Computed values

[DFT (r2SCAN)] Rb3AuO (R-3c): net magnetic moment μ = 0.00 Bohr magnetons per atom
[r²SCAN+rVV10] monoclinic Mg8O7(OH)2 (Cm, no. 8): atomic volume = 8.8 Å^3/atom
[DFT (r2SCAN)] SrAcVTcO6 (P21/m): atomic volume = 12.4 Å^3/atom
[DFT (PBE)] rhombohedral manganese monoselenide (MnSe) (R3m, no. 160): net magnetic moment μ = 0.80 Bohr magnetons per atom
[DFT (r2SCAN)] orthorhombic NaAgBiO3 (Pnn2, no. 34): ρ_calc = 7.07 g/cc, E_hull (compound itself excluded from the hull) = 73 meV/atom, atomization energy per atom = 3.47 eV per atom
[DFT (r2SCAN)] HfNiP (I41md): ρ_calc = 10.30 g/cc, atomization energy per atom = 5.95 eV per atom, DOS(E_F) = 0.566 per eV per atom
[r²SCAN+rVV10] trigonal NaI7O18 (P3, no. 143): E_hull (compound itself excluded from the hull) = 38 meV/atom
[r²SCAN+U] Sr3MnSnO7 (I4mm): maximum on-site magnetic moment = 2.58 μ_B, magnetisation μ_0M = 0.00 T, energetic preference for ferromagnetism over the lowest-lying alternative ordering = -17 meV per magnetic atom
[r²SCAN+rVV10] Cs3La2Bi3 (Pmmn): net magnetic moment μ = 0.00 Bohr magnetons per atom
[DFT (r2SCAN)] YMnBe (P63/mmc): formation enthalpy = 0.04 eV per atom
[hybrid DFT (HSE06)] rhombohedral rubidium germanium triiodide (R3m, no. 160): calculated smallest direct gap = 1.00 eV
[r²SCAN+rVV10] orthorhombic barium zinc fluoride (BaZnF4) (Cmcm, no. 63): ρ_calc = 5.49 g/cc, atomization energy per atom = 4.66 eV per atom
[DFT (r2SCAN)] orthorhombic K3Pt5Au (Imma, no. 74): ρ_calc = 12.00 g/cc, E_hull (compound itself excluded from the hull) = 6 meV/atom, atomization energy per atom = 4.12 eV per atom, DOS(E_F) = 0.38 per eV per atom
[r²SCAN+U+rVV10] SrMnBr4 (P2/m): ρ_calc = 4.06 g/cc, E_hull (compound itself excluded from the hull) = 71 meV/atom
[r²SCAN+rVV10] monoclinic TiSnF8 (C2, no. 5): net magnetic moment μ = 0.00 Bohr magnetons per atom
[r²SCAN+rVV10] trigonal RbBiCo2O6 (P312, no. 149), NSP calculation: ρ_calc = 5.46 g/cc, atomization energy per atom = 4.40 eV per atom
[DFT (r2SCAN)] cubic Mn4H7 (P-43m, no. 215): ρ_calc = 5.09 g/cc, E_hull (compound itself excluded from the hull) = -17 meV/atom, atomization energy per atom = 2.72 eV per atom, DOS(E_F) = 0.18 per eV per atom
[DFT (r2SCAN)] monoclinic Li2NiRhB (Cm, no. 8): atomic volume = 12.8 Å^3/atom
[hybrid DFT (HSE06)] monoclinic NaSb2 (C2/m, no. 12): calculated bandgap energy = 0.30 eV
[rev-vdW-DF2] orthorhombic NaTaS3 (Cmcm, no. 63): ρ_calc = 5.15 g/cc, DOS(E_F) = 0.051 per eV per atom
[DFT (r2SCAN)] cubic Li2PtSn (F-43m, no. 216): atomic volume = 15.7 Å^3/atom
[r²SCAN+rVV10] CuFeSiO4 (I-4): conduction band edge spin splitting = 0.99 eV
[r²SCAN+rVV10] tetragonal ThAsTe (I4/mmm, no. 139): modulus of rigidity = 44 GPa, Young's modulus E = 113 GPa
[r²SCAN+rVV10] orthorhombic WNBr3 (Pmc21, no. 26): formation enthalpy = -0.54 eV per atom